Simulation summary

## rhombohedral perovskite potassium niobate
DFT-r2SCAN results
minimum niobium–oxygen bond distance d_min: 1.89 angstrom
minimum potassium–oxygen bond distance d_min: 2.76 angstrom

## cubic LaMnAl3 (space group Pm-3m)
DFT-r2SCAN results
magnetic moment: 0.00 μB per atom

## orthorhombic ZrPd3Au2 (space group Cmmm)
DFT-r2SCAN results
volume-normalised absorption cross-section of a small spherical particle in water over 400–700 nm: 11 μm²/μm³
volume-normalised absorption cross-section of a small spherical particle in water over 700–1350 nm: 4.1 μm²/μm³

## orthorhombic La2In3Sn3 (space group Pmmm)
DFT-r2SCAN results
interband ε_2 at 3 eV: 10
interband ε_2 at 5 eV: 7.4

## trigonal Sr3Al2VO9 (space group P-3m1)
DFT-r2SCAN results
per-atom electron population of the occupied Al(3p) states: 0.6
mean energy of the filled aluminum 3p states measured from the Fermi level: -4.04 eV
per-atom electron population of the occupied V(3d) states: 2.9
mean energy of the filled vanadium 3d states measured from the Fermi level: -3.94 eV
per-atom electron population of the occupied O(2p) states: 5.1
mean energy of the filled oxygen 2p states measured from the Fermi level: -2.38 eV

## monoclinic K2SiO2(OH)2·5H2O (space group P2_1)
r2SCAN+rVV10 results
mean Bader charge on potassium atoms: 0.88 e
mean Bader charge on hydrogen atoms: 0.63 e
mean Bader charge on silicon atoms: 3.31 e
mean Bader charge on oxygen atoms: -1.40 e

## orthorhombic Pd2CuAg5 (space group Pbam)
DFT-r2SCAN results
mean imaginary dielectric constant ε₂ due to interband transitions at wavelengths of 800 to 2500 nm: 9.7

## cubic Cs2NaVBr6 (space group Fm-3m)
r2SCAN+U+rVV10 results
enthalpy of formation: -1.65 eV/atom